DFT results

tetragonal Mo1 Te5 Ti2 V1 in I4mm
functional: r²SCAN+rVV10
remark: the magnetic order is undecided
net magnetization: 0.14 Bohr magnetons per atom

trigonal Sn2 Sr1 in P$\bar{3}$m1
functional: r2SCAN
compression modulus: 39 GPa

TiNbF6 in P-1
functional: r²SCAN+U
shear modulus: 17 GPa
elastic modulus (E): 30 GPa

Sr2La2FeTi3SiN7 in P21/m
functional: r2SCAN
shear modulus: 62 GPa
elastic modulus (E): 158 GPa

triclinic Ag17 Cr1 K36 Sb18 in P$\bar{1}$
functional: r2SCAN
ρ$_{calc}$: 3.69 g/cm³
energy above the lowest-energy combination of other phases: 10 meV atom⁻¹
atomisation energy per atom: 2.28 eV/atom

monoclinic Cl2 Cs2 I4 Pt1 in C2/m
functional: r2SCAN
E$_f$: -1.11 eV/atom

orthorhombic B4 Co1 Fe3 Ni4 in Aem2
functional: r2SCAN
E$_f$: -0.24 eV/atom

YMnInO5 in Cm
functional: r²SCAN+U
maximum local magnetic moment: 2.67 μ_B
spontaneous magnetization: 0.00 T
energy gain of the FM state over the most stable alternative spin configuration: -1 meV per magnetic atom